When a neutral Ag vacancy (site 4 of 7) in Ag14GaSn (space group Amm2) (32-atom cell, from the pure elements) is calculated with DFT-HSE06 (remark: doubtful: it includes the strain energy of another functional's geometry), the formation energy is 0.75 eV.
When the (110) surface of Ti3MoN2 (space group C2/m) (11.3 Å film) is calculated with DFT-r2SCAN, the surface energy is 2.62 J/m2.
When a (1 0 0)-oriented orthorhombic ZrAsS surface (space group Immm) (8.9 Å thick film) is calculated with DFT-HSE06, the work function is 4.14 eV.
When the point defect Vac_S[0] in orthorhombic NiPS (space group Pca21) (24-atom simulation cell) is calculated with DFT-HSE06, the density of states within about 0.4 eV of the Fermi level is 0.416 states/eV per atom.